We ran DFT-HSE06 on carbon substituting for silicon in alpha-quartz SiO₂ (net magnetization 1 μB (q = -1), 0 μB (q = -2)) (remark: it has rearranged away from the named sites; one charge is never the lowest (negative U); the same atoms are lower as another defect; a lower electronic state was found; such values missed their lab check) and found that its structural relaxation energy of the q = -1 state from the atomic positions of the q = -2 state is 2.10 eV, its HR factor, q = -1, starting at the q = -2 geometry is 61, its 1D effective phonon energy ħΩ, charge -1, -1/-2 CCD is 30 meV, its structural relaxation energy of the q = -2 state from the atomic positions of the q = -1 state is 1.92 eV, its HR factor, q = -2, starting at the q = -1 geometry is 47 and its 1D effective phonon energy ħΩ, charge -2, -1/-2 CCD is 36 meV.

We ran LAK on r2SCAN geometries on an O atom (bonded to 3 Ga; 3.01 Å from the defect) at an O vacancy holding one H (charge +1; as H on metal; the missing O was bonded to 3 Ga; nearest metals Ga at 1.7 Å, Ga at 1.9 Å, Ga at 2.5 Å, Ga at 3.1 Å and Ga at 3.5 Å) in Ga₂O₃ in the amorphous state (remark: such values missed their lab check; a learned potential made the glass) and found that its ¹⁷O quadrupole coupling C_Q (eQV_zz/h) is 5.36 MHz.

We ran scalar-relativistic LDA on the isolated neutral Co–Y diatomic system (lowest state found, E(AB) − E(A) − E(B)) (remark: not checked against measurements) and found that its energy relative to the separated atoms at R = 1.2 Å is 29.51 eV, its energy relative to the separated atoms at R = 1.3 Å is 14.61 eV, its energy relative to the separated atoms at R = 1.4 Å is 5.580 eV, its energy relative to the separated atoms at R = 1.5 Å is 0.260 eV, its energy relative to the separated atoms at R = 1.6 Å is -2.738 eV and its energy relative to the separated atoms at R = 1.8 Å is -5.047 eV.

When an O atom (bonded to C, and to Zr of the surface; accepting an H bond from O) of intact adsorbed hexafluoroacetylacetone (enol) on hydroxylated m-ZrO₂(1̄11) at a bridging OH coverage of 4.5 nm⁻² (surface coverage 0.75 nm⁻²) is calculated with r2SCAN ΔSCF on r2SCAN+rVV10 geometries (remark: its lab check passed, but had no case like this; at best metastable, as a reacted form is lower; a bond of the surface opens), the binding energy Eb of the oxygen 1s level with respect to the vacuum level of the surface without adsorbates (calibrated to one measured line) is 536.27 eV, the O 1s binding energy shift relative to the substrate peak is 1.61 eV, the ΔBE_initial(O 1s) vs. substrate peak is 0.61 eV and the final-state contribution to the O 1s core-level shift relative to the substrate peak is 1.00 eV.

When the gas-phase reaction ZnMeF → ZnMe + F is calculated with PBE0-D3(BJ), the bond dissociation enthalpy, ΔH_298 is 521.1 kJ/mol and the ΔS of reaction at T = 298 K and p = 1 bar is 135 J/(mol K).

When a T-phase (P4mm) BaTiO₃ (001) layer between two grounded Al (001) contacts (16 cation planes thick, ending in TiO2 below and BaO above, fcc Al strained to fit the film, abrupt single-domain model, polarized toward the top interface, polarity named as it started) is calculated with r2SCAN+rVV10 (remark: not checked against measurements; the film lost most of its polarization as it relaxed; an electrode reconstructed; carriers spilled into the film in r2SCAN+rVV10, so barriers and fields reflect a pinned band edge, not the interface), the out-of-plane polarization of the mid-film structure, evaluated at zero field is -0.5 μC cm⁻².

We ran vdW-DF2 on SiH2Cl2 adsorbed on bare Ir(111) (coverage 0.98 per nm², reacted: split into SiCl2 (on Ir) and 2 × H (on Ir), 2 Si-H bonds opened) and found that its d_min(Si_ads-Ir_surf) is 2.37 Å.

We ran DFT-r2SCAN on (Ca, Ta)-codoped w-AlN with Ca on 4.17% and Ta on 2.08% of cation sites (stress-free, single Al₄₅Ca₂TaN₄₈ special quasirandom structure, collective polarization reversal through the hexagonal-BN-like intermediate) (remark: the same calculation in r2SCAN+rVV10 missed its lab check; real films switch at far lower fields) and found that its theoretical intrinsic coercivity from the steepest slope of the polarization-reversal path, forward is 28.6 MV/cm and its backward intrinsic coercive field (maximum-slope estimate from the switching path) is 28.7 MV/cm.

When antisite nitrogen on the gallium sublattice in GaN (spin magnetic moments of 0 and 1 μB in charge states +2 and +1, respectively, metastable in charge state +1) is calculated with DD-r2SCAN, the mass-weighted structural difference ΔQ = (Σ mi ΔR_i²)^½ between charge states +2 and +1 is 3.59 amu^½ Å and the maximum displacement of any atom between the q = +2 and q = +1 geometries is 0.34 Å.

When a substitutional gold dopant in Si (charge 0, spin 1/2, about C1 symmetry, nucleus: Au with 4 Si at 2.38 to 2.44 Å, part of the defect, 2.44 Å from the atom with the most spin) is calculated with PBEsol on HSE06 geometries (remark: not the lowest state that a search found; the ground state is unsure), the Voronoi spin population of the atom is 0.141 electrons.

We ran CCSD(T)//ωB97X-D3(BJ) on the gas-phase dissociative ionization e⁻ + CH3CO → CMe⁺ + O + 2 e⁻ (parent molecule: acetyl radical) (remark: not checked against measurements) and found that its thermochemical threshold at 0 K is 16.19 eV.

When gaseous Sn(hmds)2 (name: bis(bis(trimethylsilyl)amido)tin) is calculated with binary-encounter-Bethe (BEB) theory on Hartree-Fock orbitals with an ωB97M-V threshold (remark: not checked against measurements), the total electron-impact ionization cross section at 50 eV is 51.3 Å², the total electron-impact ionization cross section at 70 eV is 53.8 Å², the total electron-impact ionization cross section at 100 eV is 51.9 Å², the total electron-impact ionization cross section at 200 eV is 40.4 Å², the total electron-impact ionization cross section at 500 eV is 23.3 Å² and the total electron-impact ionization cross section at 1000 eV is 14.0 Å².